Simulation summary

crystal & space group & case & functional & remark & workfunction [eV] & experimental value \\
\hline
Zr3RuZn2 & P-3m1 & (10-10) surface, 12.0 Å film & HSE06 & - & 3.84 & - \\
MoCo2Al & #225 & (110) surface, 6.2 Å slab & r2SCAN & - & 4.70 & - \\
Ir2CoZn & - & (110) film, about 8 Å thick, with Fe for the outermost Co & N12 & - & 4.73 & - \\
CaAuAl & #189 & (10-10) surface, 6.2 Å slab & SOGGA & - & 2.75 & - \\
Ti4TaRu5 & #123 & (101) surface, 12.0 Å slab & r2SCAN & - & 3.70 & - \\
HfPt2 & #139 & (101) surface, 12.7 Å slab & mBEEF & - & 4.92 & - \\
LaIrAl3 & #107 & (100) surface, 8.6 Å slab & r2SCAN & - & 3.85 & - \\
MoNiCu & P-6m2 & (11-20) surface, 6.1 Å film & PBEsol & - & 5.11 & - \\
Sr2Ag & - & thin (101)-oriented layer, around 10 angstroms thick, outermost strontium swapped out for indium & PBEsol & - & 3.21 & - \\
Fe3Pt2 & - & thin (001)-oriented layer, parent-cubic {100} orientation, thickness of about 9 Å, with replacement of the outermost iron by cobalt & MVS & - & 4.67 & - \\
CoNi5 & #10 & (001) surface, 12.0 Å slab & r2SCAN & - & 4.87 & - \\
NiBiSe & - & (001) film, about 9 Å thick, with As for the outermost Bi & PBEsol & - & 4.74 & - \\
TiRu4Ge3 & I4/mmm & (100) surface, 10.6 Å film & r2SCAN & - & 4.73 & - \\
Nb & #227 & (111) surface, 11.0 Å slab & PBEsol & - & 4.30 & Nb (bcc, Im-3m): work function 4.36 eV (single crystal, (111) face) \\
HfPtNiIn & - & thin (110)-oriented layer, around 9 angstroms thick, outermost indium swapped out for cadmium & optB88-vdW & - & 4.40 & - \\
LaPtAlSi2 & #107 & (100) surface, 8.7 Å slab & rev-vdW-DF2 & - & 4.14 & - \\
CaCu4Zn2 & #139 & (101) surface, 11.7 Å slab & r2SCAN & - & 4.41 & - \\
Nb3Si2 & #127 & (100) surface, 16.8 Å slab & optB88-vdW & - & 4.61 & - \\
TiTaMo4 & #65 & (100) surface, 4.4 Å slab & v2-sregTM & - & 4.56 & - \\
Hf2Zr2N3 & #12 & (001) surface, 10.8 Å slab & HSE06 & - & 3.50 & - \\
HfPdSi & #189 & (10-10) surface, 7.6 Å slab & r²SCAN+rVV10+SOC & - & 4.23 & - \\
Nb6Mo5Rh & #71 & (001) surface, 6.8 Å slab & HSE06 & - & 4.74 & - \\
Hf2NiGeSi & #12 & (010) surface, 7.7 Å slab & HSE06 & - & 4.36 & - \\
Ti3FeIr2 & #123 & (101) surface, 5.6 Å slab & BLYP & - & 2.85 & - \\
Ti3Te4 & C2/m & (110) surface, 10.7 Å film & MVS & - & 4.60 & - \\
CuGe2As3 & #9 & (010) surface, 5.9 Å slab & HSE06 & - & 5.09 & - \\
rutile VO2 & P42/mnm & (110) surface, 12.8 Å film & PBEsol & - & 5.41 & VO2 (P21/c): work function 4.81 eV \\
Ta2WMo2 & #42 & (010) surface, 6.8 Å slab & HSE06 & - & 4.86 & - \\
Bi2Sb2Te3 & #166 & (11-20) surface, 6.6 Å slab & HSE06 & doubtful & 4.61 & - \\
NbNiSn & #216 & (110) surface, 6.3 Å slab & r2SCAN & - & 4.58 & - \\
TiAuZn2 & #216 & (110) surface, 11.0 Å slab & LDA & - & 4.75 & - \\
CaRhSiN & #129 & (100) surface, 5.8 Å slab & PBEsol & - & 3.81 & - \\